Calculated properties

(001) ZrPt2Cu surface (space group Pmmn)
functional: PET-MAD
adsorption energy of whole H2 by a learned potential, which relaxed the structures: -0.22 eV

(010) BaCoO2 surface (space group Cmcm)
functional: PET-MAD
adsorption energy of whole H2 by a learned potential, which relaxed the structures: -0.25 eV